We ran HSE06 hybrid DFT on iron in an interstitial position in c-BN and found that its closest iron–boron distance, charge state +2 is 1.81 Å, its closest iron–boron distance, charge state +1 is 1.77 Å, its closest iron–boron distance, charge state 0 is 1.77 Å and its closest iron–nitrogen distance, charge state -1 is 1.68 Å.